Calculated properties

substitutional W at a site 4.3 Å below the Rh(111) surface; RPBE on rescaled rev-vdW-DF2 geometries (remark: the same calculation in rev-vdW-DF2 missed its lab check on pure metals); substitutional energy of W at the Rh site (μ_W and μ_Rh from the pure solids) -1.07 eV